SrTiO3 (R-3c, #167), titanium self-interstitial (Ti_i), in the growth that favours it most / r²SCAN with HSE06 band edges (remark: further charges may be stable; By its imaginary polar vibration the perfect crystal would distort at 0 K, and these numbers are for the undistorted form) / formation energy with Fermi level in mid gap: -1.86 eV
benitoite-type KMgP3O9, potassium-on-magnesium antisite (K_Mg), in the growth that favours it most / r²SCAN with HSE06 band edges (remark: further charges may be stable) / formation energy with Fermi level in mid gap: 0.52 eV
Zn4BeS5 (I-4m2, #119), manganese substitutional on zinc (Mn_Zn), site 4e at 0 0 0.2, in the growth that favours it most / r²SCAN with HSE06 band edges (remark: further charges may be stable) / formation energy with Fermi level in mid gap: 0.16 eV
V2O5 (Cmcm, #63), fluorine substitutional on oxygen (F_O), site 8f at 0 0.04 0.12, in equilibrium with the phases into which the crystal would decompose / r²SCAN+rVV10 with HSE06 band edges / formation energy with Fermi level in mid gap: 0.26 eV